DFT results

With PBEsol, we obtain for Pb substituting for Ru in B2 TiRu in Pm-3m (6.25% Pb) a density of states within about 0.4 eV of the Fermi level of 0.432 states/eV per atom. With HSE06, we obtain for monoclinic Ir4 P3 Sb1 Sc1 Ta2 Y1 in Pm, no. 6 a volume of 18.4 Å³ per atom. Calculations on orthorhombic C1 Si1 V3 in Cmcm, no. 63 with PBEsol yield a formation energy of -0.65 eV per atom. With AM05, we obtain for a neutral Al antisite on the Ge site (AlGe) in tetragonal Al3 Au4 Ge1 Sr2 in P-4m2, no. 115 (40-atom cell, from the pure elements) (remark: doubtful: it includes the strain energy of another functional's geometry) a formation energy of -0.45 eV. Calculations on a Sb atom occupying a Ge lattice site (SbGe) in tetragonal ordered ZnSn0.5Ge0.5N2 in I-4, no. 82 (1 in 5) with r2SCAN yield a computed widest gap near the Fermi level of 0.888 eV and a computed gap between filled and empty levels of 0.000 eV. Calculations on monoclinic ordered Rb0.5Na0.5PbSb0.25As0.75 in Cm, no. 8 with PET-MAD-S 1.6 (machine-learned potential) yield a formation energy of -0.42 eV per atom. Calculations on 4H-silicon carbide with HSE06 yield a computed widest gap near the Fermi level of 3.146 eV and a computed gap between filled and empty levels of 3.146 eV. Experimentally, SiC (P63mc) has a band gap of 3.26 eV (4H, indirect). Calculations on hexagonal N3 Nb1 Ta2 in P-6, no. 174 with r2SCAN yield a density of states within about 0.4 eV of the Fermi level of 0.111 states/eV per atom. With r2SCAN, we obtain for the (110) surface plane of tetragonal Nb1 Si6 W2 in I4/mmm, no. 139 (9.1 Å film) a mean distance to the nearest neighbour of 2.552 Å, a distance between the film's outermost nuclei of 7.022 Å and a shortest distance between two atoms of 2.481 Å. With PBEsol, we obtain for the (010) surface plane of orthorhombic Co1 Fe3 Mn1 in Imm2, no. 44 (7.0 Å film) (remark: doubtful) a density of states within about 0.2 eV of the Fermi level of 1.431 states/eV per atom, a spin polarisation near the Fermi level of -13.91 % and a largest spin moment on one atom of 2.599 μB. Calculations on the (110) surface plane of tetragonal Al2 Co1 Cu2 in I4mm, no. 107 (6.3 Å film) with r2SCAN yield a work function of 4.76 eV. With PBEsol, we obtain for a Zr atom occupying a Cu lattice site (ZrCu) (site 2 of 2) in enargite-type Cu3SbS4 (1 in 12) a density of states within about 0.4 eV of the Fermi level of 0.427 states/eV per atom.